Computed values

tetragonal Sr-Rh-Ga compound SrRhGa6 in P4/mmm, tetragonal / DFT (r2SCAN) / states at the Fermi level 0.33 per eV per atom
hexagonal Ta4ZnGeC2 in P-6m2, hexagonal / DFT (r2SCAN) / permittivity at 633 nm (ε1) 0.98 / permittivity at 633 nm (ε2) 17
orthorhombic gadolinium scandium oxide (Gd3ScO6) in Cmc21, orthorhombic / DFT (r2SCAN) / nearest neighbours (Sc–O) 1.97 Å / nearest neighbours (Gd–O) 2.27 Å
HoNi10Si2 in P4/nmm / DFT (r2SCAN) / colour CIELAB (L*) 82 / colour CIELAB (a*) 0.00 / colour CIELAB (b*) 1 / colour CIELAB (C*) 1